First-principles data

formula & method & remark & thermodynamic threshold (T = 0 K) [eV] \\
\hline
BF$_{2}$(NH$_{3}$) + F⁻ channel of DEA to gaseous BF$_{3}$(NH$_{3}$) & r²SCAN-D4//ωB97X-D3(BJ) & not checked against measurements & 3.89 \\